Calculated properties

Ge1 O8 Si1 Sn2 [Immm, #71] | r2SCAN meta-GGA | bulk modulus B: 243 GPa
CsK3Ag2SbBi [Pm] | PET-MAD-S 1.6 (machine-learned potential) | bulk modulus B: 17 GPa
Ir2 Ti3 W3 [Pmm2, #25] | MACE-MPA-0 (machine-learned potential) | bulk modulus B: 280 GPa
C1 N2 Nb2 W1 [Amm2, #38] | PET-OMat-S (machine-learned potential) | bulk modulus B: 332 GPa
Ga1 In1 Te2 [P6̄m2, #187] | r2SCAN+D3(BJ) | bulk modulus B: 22 GPa
Ba2 S3 Se1 [P1, #1] | DFT (PBE) | bulk modulus B: 34 GPa
Ba3 Nb1 O9 Ti2 [P3̄m1, #164] | SevenNet-l3i5 (machine-learned potential) | bulk modulus B: 144 GPa
Pb2MoWO8 [I-4] | PET-OMat-S (machine-learned potential) | bulk modulus B: 66 GPa
As1 P1 Sn2 [P4/mmm, #123] | PBE+D3(BJ) | bulk modulus B: 74 GPa
Ag1 Na2 Sb1 [Cmcm, #63] | PET-MAD-S 1.6 (machine-learned potential) | bulk modulus B: 24 GPa
In6P3Sb2As [P31m] | PET-OMAD-S+D3(BJ) (machine-learned potential) | bulk modulus B: 58 GPa
Ag6 Sc1 Zr1 [P6̄m2, #187] | MACE-MPA-0 (machine-learned potential) | bulk modulus B: 85 GPa
In2GaAl3SbAs5 [Cm] | PET-OMat-S (machine-learned potential) | bulk modulus B: 55 GPa
B2 Sc1 Ta1 [Pmn2₁, #31] | PET-OMAD-S (machine-learned potential) | bulk modulus B: 182 GPa
K1 Rb1 Se3 [Cm, #8] | PET-OMat-S+D3(BJ) (machine-learned potential) | bulk modulus B: 18 GPa
Fe4 Pd1 Pt3 [Cmmm, #65] | EAM (force field) | bulk modulus B: 206 GPa